Simulation summary

Crystal; Space group; Case; Theory; Nitrogen-14 hyperfine interaction tensor eigenvalue closest to zero [MHz]; Nitrogen-14 hyperfine interaction tensor eigenvalue with the middle absolute value [MHz]; ¹⁴N HFC tensor principal value of greatest magnitude [MHz]; Core-polarization contribution to the ¹⁴N isotropic hyperfine coupling constant [MHz]
wurtzite AlN; P6₃mc; O_{N}-Hf_{Al} pair, charge -1, spin 1/2, about Cs symmetry, nucleus: N with 3 Al at 1.86 to 1.89 Å and 1 Hf at 2.09 Å, 2.09 Å from the atom with the most spin, mean of 2 alike; HSE06; -0.60; -0.67; 3.39; -0.82